Calculated properties

Al3B2P5 (Cm), C substituting for P (next to 1 Al and 3 B), 1 in 15 by LAK → calculated widest gap near the Fermi level 0.758 eV, calculated gap between filled and empty levels 0.000 eV
orthorhombic NbO4V (#65) by PBEsol → density of states within about 0.4 eV of the Fermi level 0.530 states/eV per atom, spin polarisation near the Fermi level 78.49 %, largest spin moment on one atom 1.488 μB
layered perovskite KLaO4Ti, (100) surface, d_slab = 5.7 Å by PBEsol → mean distance to the nearest neighbour 2.087 Å, distance between the film's outermost nuclei 4.143 Å, shortest distance between two atoms 1.716 Å
rhombohedral AgHF2 (silver hydrogen fluoride) (#166), (10-10) surface, d_slab = 8.9 Å by r2SCAN → ionization energy 6.56 eV
Al (Fm-3m), (001) surface, 10.0 Å film by PBEsol → work function 4.15 eV; vs experiment: work function 4.41 eV (fcc, (001) face)
hexagonal MoSe2Te2W (#187), neutral molybdenum on the tungsten site (MoW), relative to the pure elements, supercell of 24 atoms by PBE (remark: doubtful: it includes the strain energy of another functional's geometry) → formation energy -0.42 eV
3R-tantalum carbosulfide, substitutional phosphorus impurity at the sulfur site (PS), 1 in every 14 substituted by PBE+D3(BJ) → lattice constant a 3.256 Å, lattice constant c 25.07 Å, mean distance from the doped site to its 3 nearest neighbours 2.513 Å, change in volume per atom -0.468 %
ZrNCl (zirconium chloronitride), neutral zirconium vacancy defect (VZr) in a sheet, relative to the pure elements, supercell of 24 atoms by PET-OMat-S (machine-learned potential) → formation energy 12.04 eV
monoclinic CSi11 (#8), neutral silicon vacancy defect (VSi) (site 2 of 11), 36-atom supercell, Si-rich conditions by r2SCAN → formation energy 3.09 eV
orthorhombic PtSi2Zr (#31) by rev-vdW-DF2 (remark: doubtful: it includes the strain energy of another functional's geometry) → formation energy -0.68 eV/atom
monoclinic In2SSe (#6), freestanding sheet, 1-layer by r²SCAN+D3(BJ) → calculated smallest direct gap 2.241 eV
rhombohedral RhRu (#166) by r2SCAN → density of states within about 0.2 eV of the Fermi level 1.015 states/eV per atom, mean Fermi velocity 6.176 10⁵ m/s
hexagonal CoAl (cobalt monoaluminide) (#194), (10-10) surface, d_slab = 9.3 Å by PBE (remark: doubtful: it includes the strain energy of another functional's geometry) → surface energy 1.13 J/m2
monoclinic GeSiZr2 (#11), (010) surface, d_slab = 3.9 Å by PW91 → work function 3.65 eV
cubic AgAl3 (#221) by r2SCAN → density of states within about 0.2 eV of the Fermi level 0.321 states/eV per atom, mean Fermi velocity 13.61 10⁵ m/s
SnS2 (tin(IV) sulfide), freestanding sheet by AM05 → calculated widest gap near the Fermi level 1.500 eV, calculated gap between filled and empty levels 1.500 eV
trigonal Al5Ga3N8 (#156), substitutional carbon impurity at the nitrogen site (CN) (site 6 of 8), 4.17% C doping by PBEsol → lattice constant a 3.145 Å, lattice constant c 20.34 Å, mean distance from the doped site to its 4 nearest neighbours 1.960 Å, change in volume per atom 0.781 %
tetragonal MgMnN2 (#122), (110) surface, d_slab = 4.8 Å by RPBE (remark: doubtful) → density of states within about 0.2 eV of the Fermi level 0.580 states/eV per atom
bcc tantalum metal, neutral tantalum vacancy (VTa), 32-atom supercell by PBE → density of states within about 0.4 eV of the Fermi level 1.220 states/eV per atom
triclinic Br3Cl5Ti2 (#1) by PBE+D3(BJ) → volume 26.6 Å³/atom
hexagonal AgIO3 (silver(I) iodate) (#173), substitutional tungsten impurity at the iodine site (WI), 16.7% W doping by PBE → net spin moment of the cell 0.971 μB, largest spin moment on one atom 0.054 μB
zinc-blende indium monobismuthide, (110) surface, d_slab = 11.8 Å by PBEsol → work function 4.11 eV
GaAl2AsSb2 (P3m1), (11-20) surface, 4.3 Å film by PBE → electron affinity 3.66 eV
monoclinic N8Si5Sn (#6), substitutional oxygen impurity at the nitrogen site (ON) (site 4 of 8), 6.25% O doping by PBEsol → net spin moment of the cell 0.957 μB, largest spin moment on one atom 0.245 μB
monoclinic S3Se2Te3Zn8 (#6) by PBE → calculated band gap 0.87 eV
monoclinic AlGaO6Sc2 (#8) by SevenNet-l3i5 (machine-learned potential) → shear modulus (Hill average) 69.28 GPa, Young's modulus (Hill average) 180.0 GPa, highest zone-centre vibration of the computed cell 730.0 cm⁻¹, Poisson's ratio (Hill average) 0.299, longitudinal speed of sound in a polycrystal 7.814 km/s, transverse speed of sound in a polycrystal 4.184 km/s
FeCoB2 (Pmc21) by LDA → density of states within about 0.2 eV of the Fermi level 0.661 states/eV per atom, spin polarisation near the Fermi level -58.94 %, largest spin moment on one atom 0.977 μB
TaMoTe4 (P-6m2), Fe substituting for Mo, 1 in 4 by WC (remark: doubtful: the average over energy may be far from the value at the Fermi level itself, and can even change the other way) → density of states within about 0.4 eV of the Fermi level 0.565 states/eV per atom
YSc4N5 (C2/m), (100) surface, 14.1 Å film by rev-vdW-DF2 → electron affinity 3.82 eV
Ge3Sn (P21/m) by r2SCAN → density of states within about 0.2 eV of the Fermi level 0.094 states/eV per atom
monoclinic GeN8Si5 (#6), neutral nitrogen vacancy defect (VN) (site 8 of 8), 28-atom supercell by GFN1-xTB (tight binding) → calculated gap between filled and empty levels 0.000 eV
Ge3SSeTe (Cm) by HSE06@PBE → calculated smallest direct gap 0.196 eV